Simulation summary

r2SCAN gives a Ca–vacancy defect pair (Ca_Ga–Vac_Ga) in monoclinic Ga₂O₃ (on two Ga sites with 4 and 6 O neighbours (mean bond lengths 1.84 and 2.00 Å, respectively), total moment 2 μB at q = +2 and 1 μB at q = +1, metastable geometry at q = +2 and +1) (remark: one charge is never the lowest (negative U); the same atoms are lower as another defect; may be a broken-symmetry spin state; one charge would lose its carrier to a band; such values missed their lab check) an effective phonon energy ħΩ in charge state +2, along the +2/+1 configuration coordinate of 20 meV, an E_rel (q = +1, from the q = +2 geometry) of 0.38 eV, a Huang–Rhys factor S for relaxation in charge state +1 from the geometry of charge state +2 of 6.4, an effective phonon energy ħΩ in charge state +1, along the +2/+1 configuration coordinate of 29 meV and a FWHM at 0 K of the luminescence from electron capture by a centre of charge +2 of 0.38 eV.
HSE06 gives Co on Ti's site in rutile TiO2 in P42/mnm (net spin 2 μB at charge +1 and 1 μB at charge 0) (remark: one charge is never the lowest (negative U); the same atoms are lower as another defect; depends on the cell's size; such values missed their lab check) an effective phonon energy ħΩ in charge state +1, along the +1/0 configuration coordinate of 24 meV, an E_rel (q = 0, from the q = +1 geometry) of 1.17 eV, a Huang–Rhys factor S for relaxation in charge state 0 from the geometry of charge state +1 of 42, an effective phonon energy ħΩ in charge state 0, along the +1/0 configuration coordinate of 23 meV and a FWHM at 0 K of the luminescence from electron capture by a centre of charge +1 of 0.45 eV.